| crystal | symmetry | system | theory | lattice constant a [Å] | lattice constant b [Å] | lattice constant c [Å] | density [g/cm³] | mean distance to the nearest neighbour [Å] | shortest distance from In to its first shell of neighbours [Å] |
|---|---|---|---|---|---|---|---|---|---|
| copper indium aluminum oxide Cu₃In₂AlO₆ | C2/m | +1.5% [001] uniaxial strain | PBE | 14.88 | 3.170 | 6.917 | 5.830 | 1.926 | 2.184 |